{"formula": "BaCaAsF", "case": "film, in (101) orientation,, about 8 Å thick, orientation given in the ordered crystal's axes, with lead in place of the outermost calcium", "xc": "r2SCAN", "ionization energy [eV]": 3.81}
{"formula": "rhombohedral CoCuAl5", "sg": "R3m, no. 160", "xc": "PBEsol", "density of states within about 0.2 eV of the Fermi level [states/eV per atom]": 0.430, "spin polarisation near the Fermi level [%]": -12.20, "largest spin moment on one atom [μB]": 0.593}
{"formula": "tetragonal MgIn9Ga2", "sg": "P4/mmm, no. 123", "case": "Tl_Ga, 1-in-4 replacement", "xc": "SOGGA", "remark": "doubtful: it includes the strain energy of another functional's geometry", "substitution energy [eV]": 0.07}
{"formula": "monoclinic Cs2K2OsO4", "sg": "C2/m, no. 12", "xc": "MACE-MPA-0 (machine-learned potential)", "formation energy [eV per atom]": -1.35}
{"formula": "tetragonal Ti3WIr2", "sg": "P4/mmm, no. 123", "xc": "optPBE-vdW", "computed band gap [eV]": 0.00}
{"formula": "tetragonal Ca5GaGe2", "sg": "I4/mcm, no. 140", "case": "Si_Ga, 1-in-4 replacement", "xc": "r2SCAN", "substitution energy [eV]": -0.34}
{"formula": "rhombohedral magnesium hexafluorostannate(11-20) surface", "sg": "R-3, no. 148", "case": "slab thickness = 8.0 Å", "xc": "r2SCAN", "electron affinity [eV]": 4.22}
{"formula": "Ca3Al2Si2", "sg": "C2/m", "case": "Ge substituting for Al, 1 in 10", "xc": "PET-OMat-S (machine-learned potential)", "substitution energy [eV]": -0.26}
{"formula": "tetragonal Ta4FeP", "sg": "P4/mcc, no. 124", "case": "neutral Fe_Ta, calculated in a cell of 24 atoms", "xc": "AM05", "density of states within about 0.4 eV of the Fermi level [states/eV per atom]": 0.846, "spin polarisation near the Fermi level [%]": -3.10, "net spin moment of the cell [μB]": 1.308, "largest spin moment on one atom [μB]": 1.808}
{"formula": "rhombohedral BaPdAg2In4", "sg": "R-3m, no. 166", "xc": "PBEsol", "remark": "without LO-TO splitting", "highest zone-center phonon [cm⁻¹]": 144}
{"formula": "monoclinic In5As2Sb3(010) surface", "sg": "Cm, no. 8", "case": "slab thickness = 4.5 Å", "measured": "bulk InAs0.4Sb0.6 (alloy, F-43m): optical gap 0.1 eV (298 K, approximate composition of gap minimum; may be raised by Moss-Burstein shift, optical absorption)", "xc": "HSE06", "computed smallest direct gap [eV]": 2.022}
{"formula": "triclinic Cd4SiGe3P4As4", "sg": "P1, no. 1", "xc": "PBE0", "remark": "doubtful: it includes the strain energy of another functional's geometry", "energy of mixing from CdSiPAs and CdGePAs in the Cc structure [meV/atom]": 0.566}